- Ir2Sc2FeNa3O9 (space group P-6m2): r²SCAN, by a search for non-collinear orders M_tot (noncollinear) 0.00 μB per formula unit
- CBi2 (space group P-3): r²SCAN+rVV10 density 8.74 g/cm^3, ΔE vs. competing phases 66 meV per atom, cohesive energy (E_coh) 4.20 eV/atom, electronic density of states at the Fermi level N(EF) 0.42 per eV per atom
- Ru2SrO4 (space group I4_1): r2SCAN net spin moment 0.00 Bohr magnetons per atom
- MgScSbO5 (space group P2/c), no spin: r²SCAN+rVV10 volume per atom 11.5 Å³/atom
- ordered Cs0.5Rb0.5TlFeCrVO9P (space group P2_1/m): r²SCAN+U spin-spiral energy gain over the lowest collinear state 0.8 meV per magnetic atom, deviation from collinearity of the nearest mutually rotated spins in the spin spiral 86 °
- Cd2Cr2C (space group P-3m1): PBEsol (remark: the magnetic order is undecided) max. atomic moment 0.26 μB, magnetic polarization J 0.00 T, absolute value of the spin polarization at EF 0.00 %, energy of the lowest non-ferromagnetic order relative to the ferromagnetic state -1 meV per magnetic atom
- AgZrNS (space group Pmn21): r2SCAN density 5.80 g/cm^3, ΔE vs. competing phases 45 meV per atom, cohesive energy (E_coh) 5.32 eV/atom
- Zn2CaCl6 (space group P-31m): r2SCAN shear modulus 17 GPa, tensile modulus 46 GPa
- CrNbLiB6 (space group P6_3/mmc): r2SCAN shear modulus 228 GPa, tensile modulus 508 GPa
- V2K2S5 (space group C2/c): r²SCAN+rVV10 density 2.78 g/cm^3, ΔE vs. competing phases 73 meV per atom, cohesive energy (E_coh) 4.23 eV/atom, electronic density of states at the Fermi level N(EF) 0.18 per eV per atom
- BaBF5 (space group P2_1): G₀W₀@r²SCAN, before the exciton one-shot GW bandgap before subtracting the exciton binding energy 12.22 eV
- Ti4GeSi7 (space group P-1): r2SCAN density 4.42 g/cm^3, ΔE vs. competing phases 21 meV per atom, cohesive energy (E_coh) 5.13 eV/atom, electronic density of states at the Fermi level N(EF) 0.23 per eV per atom